{"formula": "MgHgO2", "sg": "R-3m", "xc": "G0W0 from r²SCAN (with r²SCAN's spin-orbit coupling added)", "computed least direct gap by G0W0 with spin-orbit coupling [eV]": 3.98, "computed excess of the least direct gap over the band gap by G0W0 with spin-orbit coupling [eV]": 0.54}
{"formula": "Ba2ThHfO6", "sg": "R-3", "xc": "DFT (r2SCAN)", "density [g/cm³]": 7.90, "cohesive energy [eV/atom]": 6.96}
{"formula": "Li(NH3)Cl", "sg": "Pmn21", "xc": "r²SCAN+rVV10", "formation energy [eV/atom]": -0.97, "measured": "Li(NH3)Cl (phase not stated): formation enthalpy -121.1 kcal/mol, or -0.8752 eV/atom (single crystal)"}
{"formula": "ReTcF8", "sg": "P4/mmm", "xc": "r²SCAN+rVV10", "volume [Å³/atom]": 11.9}
{"formula": "oxovanadium(V) phosphate", "sg": "P4/n", "xc": "r²SCAN+rVV10", "density [g/cm³]": 3.41, "cohesive energy [eV/atom]": 5.70}
{"formula": "LaMoN3", "sg": "R3c", "xc": "r²SCAN+D4", "computed band gap [eV]": 1.41}
{"formula": "VPd3", "sg": "Pm-3m", "xc": "DFT (r2SCAN)", "formation energy [eV/atom]": -0.28}
{"formula": "RbK3Mn3F11", "sg": "Amm2", "xc": "r²SCAN+U", "remark": "the magnetic order is undecided", "largest atomic moment [μB]": 4.14, "magnetisation [T]": 0.00, "size of the spin polarisation at Fermi level [%]": 0.0, "lead of parallel spins over the best other order [meV per magnetic atom]": -7}
{"formula": "Mn2Fe4AlS8", "sg": "Amm2", "xc": "DFT (r2SCAN)", "formation energy [eV/atom]": -0.75}
{"formula": "LiPbBr3", "sg": "Pnma", "case": "gap: HSE06, wavelength: 589, thickness: 500", "xc": "PBE with spin-orbit coupling, by independent particles and with the shift to HSE06's gap", "electronic permittivity by independent particles with spin-orbit coupling": 5.30}
{"formula": "RbMn2AsO", "sg": "I4mm", "xc": "DFT (r2SCAN)", "volume [Å³/atom]": 20.9}
{"formula": "Tl2CuVCl6", "sg": "P-3m1", "xc": "r²SCAN+U+rVV10", "volume [Å³/atom]": 23.6}